Simulation summary

Calculations on Li3AgBr4 in I-42m with DFT (r2SCAN) (remark: doubtful) yield a directionally averaged hole effective mass (harmonic mean) of 1.457 mₑ.
With TASK, we obtain for K2CaMgP2 in P-4m2 (remark: doubtful) a directionally averaged hole effective mass (harmonic mean) of 2.750 mₑ.